Computed values

| formula | symmetry | case | method | remark | substitution energy [eV] |
|---|---|---|---|---|---|
| Ta2N | P-31m | Ru substituting for Ta, 1 in 18 | r²SCAN | - | 2.09 |
| Sr2AgAuO4 | C2/m | calcium dopant on a strontium site, 1 of 6 replaced | HSE06 | doubtful: it includes the strain energy of another functional's geometry | -0.13 |
| 2H ε-GaSe | - | gold dopant on a selenium site (site 2 of 2), 1 of 16 replaced | LDA | doubtful: it includes the strain energy of another functional's geometry | 2.28 |
| HPbSeBr | C2/m | tellurium dopant on a bromine site, 1 of 6 replaced | rVV10 | - | 2.34 |
| SrCa5Te6 | C2/m | I substituting for Te (site 1 of 2), 1 in 18 | SevenNet-l3i5+D3(BJ) (machine-learned potential) | - | -0.56 |
| Pt2Te3 | R-3m | nickel dopant on a platinum site (next to 6 Te), 1 of 16 replaced | PET-OMat-S (machine-learned potential) | - | 0.69 |
| CsCl-type PdAl | - | platinum dopant on a palladium site, 1 of 16 replaced | optB86b-vdW | doubtful: it includes the strain energy of another functional's geometry | -0.22 |
| HfCu8In3 | Cm | zinc dopant on an indium site (next to 12 Cu, 3 Hf and 1 In), 1 of 9 replaced | optPBE-vdW | doubtful: it includes the strain energy of another functional's geometry | -0.18 |
| Au2Cu4Sn3Bi3 | P3m1 | Zn substituting for Au (next to 6 Bi and 2 Cu), 1 in 6 | PET-MAD-S 1.6 (machine-learned potential) | - | 0.24 |
| TaNbW2 | F-43m | zirconium dopant on a niobium site, 1 of 8 replaced | MS0 | doubtful: it includes the strain energy of another functional's geometry | 0.78 |
| ScHfRhZn | P4mm | indium dopant on a zinc site, 1 of 8 replaced | r²SCAN | - | 0.04 |
| KTaO3 | C2/m | hafnium dopant on a tantalum site, 1 of 6 replaced | LDA | doubtful: it includes the strain energy of another functional's geometry | 1.02 |